Calculated properties

[r²SCAN+rVV10] film of orthorhombic Ir3Si4(100) on antiferroelectric lead zirconate (011) (remark: this method failed a lab check: work of separation): work of separation = 2.27 J/m²
[r²SCAN+rVV10] Pnma GdAlO3(110) on Immm CsS(010), fit 2: work of separation = 0.979 J/m², minimum interfacial distance = 2.79 angstrom, interface dipole potential step ΔV = 0.0241 eV
[r²SCAN+rVV10] film of cubic zinc telluride (110) on cubic TiPtGe(110), lattice match 2: work of separation = 1.56 J/m², minimum interfacial distance = 2.46 angstrom, interface dipole potential step ΔV = 0.0327 eV
[r²SCAN+rVV10] film of CrB-type tantalum monoboride (111) on monoclinic Y2MoO6(100) (remark: this method failed a lab check: work of separation): work of separation = 1.58 J/m²
[r²SCAN+rVV10] film of trigonal platinum diselenide (0001) on CdI2-type palladium ditelluride (0001): work of separation = 0.330 J/m², minimum interfacial distance = 3.35 angstrom, work function difference (PtSe2 minus PdTe2) = 0.109 eV
[r²SCAN+rVV10] film of tetragonal Si3Ge(112) [diamond structure (110)] on orthorhombic perovskite gadolinium orthogallate (001): work of separation = 1.99 J/m², minimum interfacial distance = 1.77 angstrom, interface dipole potential step ΔV = 1.80 eV
[r²SCAN+rVV10 with HSE06 band edges] orthorhombic ScAlN2(100) [wurtzite (11-20)]/tetragonal yttrium phosphate (110) heterojunction: valence band step from YPO4 to ScAlN2 = 2.25 eV, conduction band step from YPO4 to ScAlN2 = -1.41 eV
[r²SCAN+rVV10] film of rhombohedral Bi3Se4(0001) on face-centered cubic rhodium(100), lattice match 3: work of separation = 2.63 J/m², minimum interfacial distance = 2.34 angstrom, work function difference (Bi3Se4 minus Rh) = -0.562 eV
[r²SCAN+rVV10] Pm-3m LaZn(110) on C2/m Lu2Si2O7(110): minimum interfacial distance = 2.35 angstrom, interface dipole potential step ΔV = 0.108 eV
[r²SCAN+rVV10] Fm-3m CaTe(100) on F-43m ScPtSb(100): work of separation = 1.40 J/m², minimum interfacial distance = 2.89 angstrom, interface dipole potential step ΔV = -1.11 eV
[r²SCAN+rVV10 with HSE06 band edges] monoclinic lanthanum tantalate (100)/tetragonal nickel fluoride (100) heterojunction, lattice match 2: valence band step from NiF2 to LaTaO4 = 0.962 eV, conduction band step from NiF2 to LaTaO4 = -0.0280 eV
[r²SCAN+rVV10] film of ε-GaSe(0001) on rhombohedral alumina(0001): work of separation = 0.390 J/m², minimum interfacial distance = 2.87 angstrom, interface dipole potential step ΔV = -0.523 eV